First-principles data

formula  space group  functional  result
Ba2CuTeO6  No. 139  r2SCAN+rVV10  formation energy -2.1 eV/atom
Na3N  P6/mmm  the RPA on formation and cohesion (on PBE's orbitals)  E_coh (RPA) 1.76 eV/atom; formation energy E_f at the RPA level 0.21 eV/atom